First-principles data

* WSiAs [P4/nmm, No. 129]: DFT-PBE bulk modulus 169 GPa
* GaBNP [P3m1, No. 156], +3.6% biaxial strain in the (0001) plane, other dimensions held: TPSS energy relative to the unstrained cell 35.64 meV/atom, mean in-plane stress, positive in tension 12.66 GPa
* PtS [P42/mmc, No. 131], -3% biaxial strain in the (001) plane: DFT-PBE energy relative to the unstrained cell 16.98 meV/atom, mean in-plane stress, positive in tension -4.728 GPa
* B4 MgS: PET-OMat-S (machine-learned potential) lowest optical phonon at the zone centre (negative if imaginary) 86.95 cm⁻¹, mean lattice thermal conductivity at 300 K 33.62 W/(m K), lattice thermal conductivity across the c axis at 300 K 32.77 W/(m K), lattice thermal conductivity along the c axis at 300 K 35.32 W/(m K), mean lattice thermal conductivity at 300 K with a single isotope of each element 35.29 W/(m K)